As4 Ca2 Fe1 Ni3 (P-4m2)
functional: DFT-r2SCAN
average Bader volume of Ca: 13.1 Å3
average Bader volume of Fe: 13.3 Å3
average Bader volume of Ni: 14.0 Å3
average Bader volume of As: 20.9 Å3

B2 Cu1 O6 Pb2 (P21/c)
functional: r2SCAN+U
average Bader volume of Pb: 20.9 Å3
average Bader volume of Cu: 11.0 Å3
average Bader volume of B: 1.6 Å3
average Bader volume of O: 13.9 Å3

Cu9 La1 Zn2 (I41/amd)
functional: DFT-r2SCAN
average Bader volume of La: 20.7 Å3
average Bader volume of Cu: 13.5 Å3
average Bader volume of Zn: 12.7 Å3

Cr2 F7 (Imma)
functional: r2SCAN+U
average Bader volume of Cr: 7.0 Å3
average Bader volume of F: 14.1 Å3

ordered CdGeAs1.5P0.5 (C2)
functional: r2SCAN+rVV10
average Bader volume of Cd: 22.4 Å3
average Bader volume of Ge: 18.7 Å3
average Bader volume of As: 28.4 Å3
average Bader volume of P: 26.2 Å3

Fe2Pt (C2/m)
functional: DFT-r2SCAN
average Bader volume of Fe: 11.0 Å3
average Bader volume of Pt: 17.8 Å3

Pt6 Rh1 Zr1 (P4/mmm)
functional: DFT-r2SCAN
average Bader volume of Zr: 11.2 Å3
average Bader volume of Rh: 13.9 Å3
average Bader volume of Pt: 16.7 Å3

Fr2 I5 Li3 (C2/m)
functional: r2SCAN+rVV10
average Bader volume of Fr: 44.7 Å3
average Bader volume of Li: 4.2 Å3
average Bader volume of I: 57.2 Å3

Ir1 Ni1 Pt1 (P4/nmm)
functional: DFT-r2SCAN
average Bader volume of Ni: 9.6 Å3
average Bader volume of Ir: 14.9 Å3
average Bader volume of Pt: 15.8 Å3

Fr1 Pt2 S3 (R-3m)
functional: r2SCAN+rVV10
average Bader volume of Fr: 40.9 Å3
average Bader volume of Pt: 19.3 Å3
average Bader volume of S: 24.3 Å3

Ba5P8 (C2/m)
functional: r2SCAN+rVV10
average Bader volume of Ba: 28.8 Å3
average Bader volume of P: 30.0 Å3

Al1 Ru2 Y2 (Immm)
functional: DFT-r2SCAN
average Bader volume of Y: 15.7 Å3
average Bader volume of Ru: 28.4 Å3
average Bader volume of Al: 11.9 Å3

GaAsO3 (Pcca)
functional: DFT-r2SCAN
average Bader volume of Ga: 8.5 Å3
average Bader volume of As: 13.9 Å3
average Bader volume of O: 13.6 Å3

Cr1 Gd1 O6 V1 (Cc)
functional: r2SCAN+U
average Bader volume of Gd: 14.8 Å3
average Bader volume of Cr: 6.7 Å3
average Bader volume of V: 6.2 Å3
average Bader volume of O: 13.0 Å3

Ce1 Cl6 Ga1 In2 (P21/c)
functional: r2SCAN+U
average Bader volume of Ce: 20.0 Å3
average Bader volume of In: 31.5 Å3
average Bader volume of Ga: 24.5 Å3
average Bader volume of Cl: 34.2 Å3

Bi2 Cs1 In1 K2 (Ibam)
functional: r2SCAN+rVV10
average Bader volume of Cs: 45.2 Å3
average Bader volume of K: 26.9 Å3
average Bader volume of In: 27.8 Å3
average Bader volume of Bi: 66.3 Å3